According to r2SCAN+rVV10, the reaction Ge2H6(g) → GeH3* + GeH3* (dissociative adsorption; GeH3 goes to the Ga atom and GeH3 to the Si atom) at the two atoms of one dimer (bare Si and bare Ga) on otherwise H-terminated Si(001)-(2×1) (surface supercell of 2.36 nm²) (remark: not checked against measurements) has an adsorption energy before reaction (negative if bound) of -0.55 eV and a ΔE_rxn from the separated reactants to the product of -1.08 eV.

According to r2SCAN, an O atom (bonded to 3 In and 1 Ga; 2.94 Å from the defect) at an O vacancy holding two H (charge +2; as one H on metal and a hydroxyl; the missing O was bonded to 3 In; nearest metals In at 2.0 Å, In at 2.2 Å, In at 2.2 Å, Ga at 3.0 Å and Zn at 3.1 Å) in a-In–Ga–Zn–O with cation ratio In:Ga:Zn = 4:2:3 (remark: not checked against measurements; a learned potential made the glass; without the cell's charged background, about 0.2 eV higher per unit of positive charge; with the core hole its sign may differ) has an initial-state oxygen 1s core-electron binding energy minus its mean value in the film without defects of 0.82 eV and a defect-induced initial-state shift in the O 1s binding energy of the same atom of 0.46 eV.